Calculations on Ta(CH₃OH)(CH₃O)₄(NH) adsorbed on (101̄1)-oriented ε-TaN terminated by nitrogen atoms with rev-vdW-DF2 (remark: some starts fell apart, so it may be short-lived) yield a minimum Ta-Ta bond length between adsorbate and surface of 3.04 Å, a shortest O–Ta bond length between adsorbate and surface of 2.13 Å, a shortest N–Ta bond length between adsorbate and surface of 2.07 Å, a length of the longest Ta-O bond within the adsorbed species of 2.30 Å, a length of the longest C-O bond within the adsorbed species of 1.44 Å and a Ta–N bond length in the adsorbate of 2.01 Å.